Simulation summary

| Compound | Symmetry | System | Functional | Remark | Result |
|---|---|---|---|---|---|
| (10-1)-oriented Sr2MnMoO6 surface | #14 | outermost layer O, subsurface O and O, from the bulk band edges | HSE06 | - | electron affinity 3.56 eV |
| (010)-oriented wolframite indium tantalate surface | - | outermost layer 2 O, subsurface In | r2SCAN | - | surface energy 0.97 J/m² |
| (010)-oriented BaSi6N8 surface | #44 | outermost layer 2 N, subsurface N, from the bulk band edges | HSE06 | - | ionization potential 6.62 eV |
| Y3SnC | Pm-3m | (111) surface, ending in C over Y3Sn and, on the other side, ending in Y3Sn over C | r2SCAN | - | mean surface energy 1.61 J/m²; mean tensile surface stress averaged over directions 0.5 N/m |
| Cu3PSe2S2 | Pmn21 | (100) surface, ending in S over 2 Cu, from the bulk band edges | HSE06 | - | electron affinity 4.75 eV |
| (0001)-oriented C14 SrMg2 surface | - | outermost layer Mg, subsurface Sr | r2SCAN | - | work function 3.08 eV |
| CrNb4S8 | P63/mmc | dilute Cu solute | r2SCAN | it replaces Cr | heat of solution at saturation 0.22 eV; change of volume 2.6 Å³ per solute atom |
| ScMgPt2Ga4 | Amm2 | (100) surface, ending in half a plane of MgPt over Ga | r2SCAN | - | work function 4.15 eV |
| (100)-oriented HgSn3SbP surface | #11 | outermost layer Hg, subsurface Sn and SnSb | r2SCAN+rVV10 | - | surface energy 0.52 J/m² |
| TiGe2O6 | C2/c | Ge on Ti's site | r2SCAN with HSE06 band edges | further charges may be stable | unpaired electrons (charge +1) 1; unpaired electrons (charge 0) 0.00 |
| (010)-oriented double perovskite bismuth nickel manganese oxide surface | #14 | outermost layer O, subsurface O, from the bulk band edges | HSE06 | - | electron affinity 4.30 eV |
| Ca9CdO10 | C2/m | Cd vacancy | r2SCAN with HSE06 band edges | further charges may be stable | transition level above valence band (-1/-2) 1.47 eV; transition level below conduction band (-1/-2) 3.62 eV |